Calculated properties

MgZn2Te3 [P21], Au substituting for Zn (site 1 of 2), 1 in 8; PBEsol; calculated widest gap near the Fermi level: 1.120 eV; calculated gap between filled and empty levels: 0.000 eV
MgSr8Ba2 (0 0 1) [C2/m, No. 12], 8.7 Å film; GAM; density of states within about 0.2 eV of the Fermi level: 1.519 states/eV per atom
InSc [P4/mmm, No. 123], zirconium substitutional on scandium, 1 in 16; r2SCAN+rVV10; substitution energy: 0.29 eV
PdTlF3 [Pm-3m, No. 221], neutral fluorine vacancy, 40-atom cell; HSE06 (remark: doubtful: the cells may be in different spin or electronic states, so their differences needn't come from the stated change); density of states within about 0.4 eV of the Fermi level: 0.195 states/eV per atom